DFT results

formula; symmetry; system; method; result
NaHClBr; No. 8; (010) surface, film thickness 8.8 Å; r²SCAN; specific surface energy 0.15 J/m2
In6PAs2Sb3; No. 8; neutral vacancy on the As sublattice (site 2 of 2), calculated in a cell of 24 atoms; r²SCAN; "average outward breathing displacement of the defect's nearest neighbours -0.156 angstrom; max. displacement of host atoms 0.927 angstrom"